Simulation summary

Calculations on AgCu$_{4}$CoSn$_{2}$ in No. 25 (-1% (010) biaxial strain) with SevenNet-l3i5 (machine-learned potential) yield a strain-induced change in total energy of 1.164 meV per atom and a mean in-plane stress σ$_{∥}$ (positive = tensile) of -1.251 GPa.
With rev-vdW-DF2, we obtain for ordered MoSe$_{0.25}$Te$_{1.75}$ in No. 156 (-2.4% (0001) biaxial strain) a strain-induced change in total energy of 15.01 meV per atom and a mean in-plane stress σ$_{∥}$ (positive = tensile) of -4.090 GPa.
With PET-OMat-S (machine-learned potential), we obtain for titanium orthosilicate (TiSiO$_{4}$) in No. 47 (-2% (001) biaxial strain) a strain-induced change in total energy of 16.24 meV per atom and a mean in-plane stress σ$_{∥}$ (positive = tensile) of -14.30 GPa.
With r2SCAN, we obtain for Ga$_{5}$Al$_{2}$P$_{4}$Sb$_{3}$ in No. 160 (-2.4% (10-10) biaxial strain) a strain-induced change in total energy of 12.96 meV per atom and a mean in-plane stress σ$_{∥}$ (positive = tensile) of -3.713 GPa.
Calculations on ordered In$_{0.8}$Ga$_{0.2}$N in No. 87 (ε_[100] = -0.8%, uniaxial) with GFN1-xTB (tight binding) yield a strain-induced change in total energy of 0.560 meV per atom and a uniaxial normal stress (compression negative) of -1.704 GPa.
Calculations on In$_{3}$Al$_{4}$AsBi$_{6}$ in No. 160 (ε_[0001] = -0.8%, uniaxial) with r2SCAN yield a strain-induced change in total energy of 0.498 meV per atom and a uniaxial normal stress (compression negative) of -0.589 GPa.
With rVV10, we obtain for C6H8Cl2N2Pd in P2/c (+2% biaxial strain in the (010) plane, other dimensions held) a strain-induced change in total energy of 1.087 meV per atom and a mean in-plane stress σ$_{∥}$ (positive = tensile) of 0.723 GPa.
Calculations on Ga2AlPAs2 in Imm2 (-1% biaxial strain in the (010) plane) with GFN1-xTB (tight binding) yield a strain-induced change in total energy of 1.767 meV per atom and a mean in-plane stress σ$_{∥}$ (positive = tensile) of -1.263 GPa.
With PBEsol, we obtain for GaAl$_{4}$N$_{2}$P$_{3}$ in No. 160 (+0.8% (10-10) biaxial strain) a strain-induced change in total energy of 1.202 meV per atom and a mean in-plane stress σ$_{∥}$ (positive = tensile) of 1.589 GPa.
Calculations on Cu2CdGeTe4 in I-4 (-4.5% biaxial strain in the (001) plane) with SevenNet-l3i5 (machine-learned potential) yield a strain-induced change in total energy of 17.99 meV per atom and a mean in-plane stress σ$_{∥}$ (positive = tensile) of -2.215 GPa.
Calculations on Mg$_{4}$Sc$_{5}$Ni in No. 123 (ε_[001] = +2%, uniaxial) with MACE-MPA-0 (machine-learned potential) yield a strain-induced change in total energy of 0.624 meV per atom and a uniaxial normal stress (compression negative) of 0.475 GPa.
Calculations on Fe4USi4 in I4/m (+2.4% biaxial strain in the (001) plane) with r2SCAN (remark: not the ground state; doubtful) yield a strain-induced change in total energy of 10.41 meV per atom and a mean in-plane stress σ$_{∥}$ (positive = tensile) of 4.195 GPa.
With MACE-MPA-0 (machine-learned potential), we obtain for ordered Ni$_{3}$Si$_{0.5}$Ge$_{0.5}$ in No. 166 (ε_[0001] = +0.5%, uniaxial) a strain-induced change in total energy of 0.246 meV per atom and a uniaxial normal stress (compression negative) of 1.419 GPa.
Calculations on ordered Sr$_{3}$Si$_{0.75}$Ge$_{0.25}$O in No. 6 (ε_[001] = +3%, uniaxial) with PET-OMat-S (machine-learned potential) yield a strain-induced change in total energy of 4.461 meV per atom and a uniaxial normal stress (compression negative) of 1.702 GPa.
Calculations on La$_{3}$Ni$_{2}$Sn$_{7}$ in No. 65 (ε_[010] = -2.4%, uniaxial) with SevenNet-0 (machine-learned potential) yield a strain-induced change in total energy of 2.526 meV per atom and a uniaxial normal stress (compression negative) of -1.338 GPa.
Calculations on silver thiophosphate (Ag$_{3}$PS$_{4}$) in No. 121 (-1% (001) biaxial strain) with PBEsol+D3 yield a strain-induced change in total energy of 0.567 meV per atom and a mean in-plane stress σ$_{∥}$ (positive = tensile) of -0.452 GPa.